LDA predicts that a (11-20)-oriented surface of ordered AlP0.8As0.2 (R3m, #160) (d_slab = 5.9 Å) has an IP of 5.77 eV.